DFT results

6H-ZnS [P6$_3$mc, No. 186], (10$\bar{1}$0) surface plane, film thickness 7.8 Å by GGA-PBE → surface energy 0.7 J/m²
Zr$_2$GaBi [Amm2, No. 38] by PET-OMAD-S (machine-learned potential) → lowest optical phonon at the zone centre (negative if imaginary) 52.26 cm⁻¹